Ta4N3 (space group I4/mmm), F_i migration, F takes an N lattice site and ejects that atom along the path, minimum over directions, near-isotropic
functional: PBEsol + harmonic transition-state theory on rescaled r²SCAN geometries and vibrations
remark: not checked against measurements
base-10 logarithm of the diffusivity D (m²/s) at 100 °C: -44.9
base-10 logarithm of the diffusivity D (m²/s) at 400 °C: -27.8
base-10 logarithm of the diffusivity D (m²/s) at 800 °C: -19.9
activation energy for diffusion from the Arrhenius slope at 400 °C: 2.84 eV
log10 D_0 (D_0 in m²/s, T = 400 °C): -6.5

Ta2C (space group P-3m1), N migration by the interstitial mechanism, in the slowest direction, along [001]
functional: RPBE + harmonic transition-state theory on rescaled r²SCAN geometries and vibrations
remark: not checked against measurements; one saddle of the network is mostly a move of host atoms, with an assumed prefactor
base-10 logarithm of the diffusivity D (m²/s) at 100 °C: -54.2
base-10 logarithm of the diffusivity D (m²/s) at 400 °C: -32.5
base-10 logarithm of the diffusivity D (m²/s) at 800 °C: -22.4
activation energy for diffusion from the Arrhenius slope at 400 °C: 3.62 eV
log10 D_0 (D_0 in m²/s, T = 400 °C): -5.4

tungsten monocarbide (space group P-6m2), Ar_i migration, Ar replacing C at rest, the C atom expelled, slowest diffusion direction, almost isotropic
functional: r²SCAN+rVV10 + harmonic transition-state theory on rescaled r²SCAN geometries and vibrations
remark: not checked against measurements; the small cell strains the interstitial, raising its energy; the small cell strains the saddle, raising its energy; most of the impurity would be trapped at vacancies, so a measured diffusivity would be lower
base-10 logarithm of the diffusivity D (m²/s) at 100 °C: -47.1
base-10 logarithm of the diffusivity D (m²/s) at 400 °C: -29.3
base-10 logarithm of the diffusivity D (m²/s) at 800 °C: -21.0
activation energy for diffusion from the Arrhenius slope at 400 °C: 2.97 eV
log10 D_0 (D_0 in m²/s, T = 400 °C): -7.0

elemental tantalum (space group Im-3m), N_i migration
functional: r²SCAN + harmonic transition-state theory
remark: this method missed its lab check on diffusivities
base-10 logarithm of the diffusivity D (m²/s) at 100 °C: -26.9
base-10 logarithm of the diffusivity D (m²/s) at 400 °C: -17.8
base-10 logarithm of the diffusivity D (m²/s) at 800 °C: -13.7
activation energy for diffusion from the Arrhenius slope at 400 °C: 1.50 eV
log10 D_0 (D_0 in m²/s, T = 400 °C): -6.6

metallic silver (space group Fm-3m), C_i migration
functional: PBEsol + harmonic transition-state theory on rescaled r²SCAN geometries and vibrations
remark: the same calculation in r2SCAN missed its lab check on diffusivities
base-10 logarithm of the diffusivity D (m²/s) at 100 °C: -17.4
base-10 logarithm of the diffusivity D (m²/s) at 400 °C: -12.0
base-10 logarithm of the diffusivity D (m²/s) at 800 °C: -9.5
activation energy for diffusion from the Arrhenius slope at 400 °C: 0.90 eV
log10 D_0 (D_0 in m²/s, T = 400 °C): -5.3

additional C atom in a-Ru37Ta37N26, mean of per-cell values, not corrected for tunneling
functional: r²SCAN + harmonic transition-state theory
remark: not checked against measurements; an unconverged hop may be higher; a cell of the glass isn't fully settled; the settled glass's own saddles weren't calculated, which makes the barrier unsure; for H in metallic glasses such barriers are mostly above the measured ones; a learned potential made the glass; may be off by several orders of magnitude
decimal logarithm of diffusivity D in m²·s⁻¹ at T = 25 °C: -41.7
decimal logarithm of diffusivity D in m²·s⁻¹ at T = 100 °C: -34.6
decimal logarithm of diffusivity D in m²·s⁻¹ at T = 400 °C: -22.0

molybdenum mononitride (space group Pnma), He_i migration, fastest direction: [010]
functional: RPBE + harmonic transition-state theory on rescaled r²SCAN geometries and vibrations
remark: not checked against measurements; most of the impurity would be trapped at vacancies, so a measured diffusivity would be lower
base-10 logarithm of the diffusivity D (m²/s) at 100 °C: -18.7
base-10 logarithm of the diffusivity D (m²/s) at 400 °C: -13.3
base-10 logarithm of the diffusivity D (m²/s) at 800 °C: -10.7
activation energy for diffusion from the Arrhenius slope at 400 °C: 0.91 eV
log10 D_0 (D_0 in m²/s, T = 400 °C): -6.4

WSi2 (space group I4/mmm), C migration by the interstitial mechanism, in the fastest direction, within the (001) plane
functional: RPBE + harmonic transition-state theory on rescaled r²SCAN geometries and vibrations
remark: not checked against measurements; most of the impurity would be trapped at vacancies, so a measured diffusivity would be lower
base-10 logarithm of the diffusivity D (m²/s) at 100 °C: -18.2
base-10 logarithm of the diffusivity D (m²/s) at 400 °C: -13.1
base-10 logarithm of the diffusivity D (m²/s) at 800 °C: -10.8
activation energy for diffusion from the Arrhenius slope at 400 °C: 0.85 eV
log10 D_0 (D_0 in m²/s, T = 400 °C): -6.8

an extra Cl atom in amorphous Ru70Ta30, mean over cells, no tunneling
functional: PBEsol + harmonic transition-state theory on rescaled r²SCAN geometries and vibrations
remark: not checked against measurements; a most stable site has a host atom moved to another place, and a lower one may have been missed; an unconverged hop may be higher; for H in metallic glasses such barriers are mostly above the measured ones; a learned potential made the glass; may be off by several orders of magnitude
decimal logarithm of diffusivity D in m²·s⁻¹ at T = 25 °C: -38.7
decimal logarithm of diffusivity D in m²·s⁻¹ at T = 100 °C: -32.3
decimal logarithm of diffusivity D in m²·s⁻¹ at T = 400 °C: -21.0

an extra C atom in amorphous Ta50Si20N30, mean over cells, no tunneling
functional: r²SCAN + harmonic transition-state theory
remark: not checked against measurements; a cell of the glass isn't fully settled; the settled glass's own saddles weren't calculated, which makes the barrier unsure; a most stable site has a host atom moved to another place, and a lower one may have been missed; for H in metallic glasses such barriers are mostly above the measured ones; a learned potential made the glass; may be off by several orders of magnitude
decimal logarithm of diffusivity D in m²·s⁻¹ at T = 25 °C: -52.5
decimal logarithm of diffusivity D in m²·s⁻¹ at T = 100 °C: -43.3
decimal logarithm of diffusivity D in m²·s⁻¹ at T = 400 °C: -26.9

niobium trialuminide (space group I4/mmm), B_i migration, near-isotropic diffusion, value for the slowest direction
functional: r²SCAN + harmonic transition-state theory
remark: not checked against measurements
base-10 logarithm of the diffusivity D (m²/s) at 100 °C: -37.5
base-10 logarithm of the diffusivity D (m²/s) at 400 °C: -23.0
base-10 logarithm of the diffusivity D (m²/s) at 800 °C: -16.5
activation energy for diffusion from the Arrhenius slope at 400 °C: 2.33 eV
log10 D_0 (D_0 in m²/s, T = 400 °C): -5.6

zirconium boride (space group P6/mmm), C_i migration, C displacing B from its site, fastest direction lying in the (001) plane
functional: PBEsol + harmonic transition-state theory on rescaled r²SCAN geometries and vibrations
remark: not checked against measurements; most of the impurity would be trapped at vacancies, so a measured diffusivity would be lower
base-10 logarithm of the diffusivity D (m²/s) at 100 °C: -22.1
base-10 logarithm of the diffusivity D (m²/s) at 400 °C: -15.0
base-10 logarithm of the diffusivity D (m²/s) at 800 °C: -11.6
activation energy for diffusion from the Arrhenius slope at 400 °C: 1.20 eV
log10 D_0 (D_0 in m²/s, T = 400 °C): -6.0